1. ordered Mg0.4Cd0.6S [R3m], under 1 GPa pressure: DFT (r2SCAN) a-axis length 4.075 angstrom, unit-cell edge length c 49.87 angstrom, ρ 3.795 g/cm^3, mean NN distance 2.474 angstrom, shortest Cd–X distance (X in the first shell) 2.518 angstrom, maximum first-shell bond length around cadmium 2.534 angstrom